At the r²SCAN with spin–orbit coupling level, C₁₄H₁₂MnN₂O₆ (P2₁/c, No. 14) shows a magnetocrystalline anisotropy energy per unit volume of 0.0086 MJ/m³ and an E_MAE of 0.019 meV per magnetic atom. At the r²SCAN with spin–orbit coupling level, NiMn₅V₆ (Immm, No. 71) shows a magnetocrystalline anisotropy energy per unit volume of 0.0091 MJ/m³ and an E_MAE of 0.0008 meV per magnetic atom. At the r²SCAN with spin–orbit coupling level, Hf3FeNi2 (Cmmm) shows a magnetocrystalline anisotropy energy per unit volume of 0.46 MJ/m³ and an E_MAE of 0.18 meV per magnetic atom. At the r²SCAN with spin–orbit coupling level, Nb6CoRu5 (C2/m) shows a magnetocrystalline anisotropy energy per unit volume of 0.037 MJ/m³ and an E_MAE of 0.043 meV per magnetic atom. According to r²SCAN with spin–orbit coupling, Ni₃Fe₄Si (Immm, No. 71) has a magnetocrystalline anisotropy energy per unit volume of 0.41 MJ/m³, an E_MAE of 0.033 meV per magnetic atom, a magnetocrystalline anisotropy field μ₀H_A of 0.62 T, a magnetic hardness parameter of 0.43 and a theoretical (BH)_max of 519 kJ/m³. According to r²SCAN with spin–orbit coupling, IrMnP (Pnma, No. 62) has a magnetocrystalline anisotropy energy per unit volume of 0.81 MJ/m³, an E_MAE of 0.21 meV per magnetic atom, a magnetocrystalline anisotropy field μ₀H_A of 2.0 T, a magnetic hardness parameter of 1.00 and a theoretical (BH)_max of 201 kJ/m³. At the r²SCAN with spin–orbit coupling level, AlCo₅Ti₄ (P4/mmm, No. 123) shows a magnetocrystalline anisotropy energy per unit volume of -0.0060 MJ/m³ and an E_MAE of -0.0010 meV per magnetic atom. At the r²SCAN with spin–orbit coupling level, NiCoLaSi₂ (I-4m2, No. 119) shows a magnetocrystalline anisotropy energy per unit volume of -0.53 MJ/m³ and an E_MAE of -0.27 meV per magnetic atom.